First-principles data

At the r2SCAN level, an O atom (bonded to 3 Ga; 2.89 Å from the defect) at an O vacancy (charge 0; the missing O was bonded to 3 Ga; nearest metals Ga at 1.5 Å, Ga at 1.6 Å, Ga at 2.1 Å, Ga at 3.6 Å and Ga at 3.7 Å) in amorphous GaZnO_x (Ga/Zn = 5/1) (remark: not checked against measurements; a learned potential made the glass; with the core hole its sign may differ) shows an O 1s binding energy shift without final-state effects, relative to the O average in the defect-free film of -0.09 eV and an O 1s binding energy shift without final-state effects, relative to the same atom in the absence of the defect of -0.07 eV.
According to r²SCAN+rVV10//rev-vdW-DF2, Al(C2H5)3Br* → Al(C2H5)3* + Br* over the clean Al-terminated D023-ZrAl3(110) surface (remark: the same calculation in rev-vdW-DF2 missed its lab check) has an activation energy (E_a) relative to the adsorbed reactant state of 0.51 eV.